RPBE run on triclinic NbAgOH3 [P-1] finished: density of states within about 0.4 eV of the Fermi level = 0.271 states/eV per atom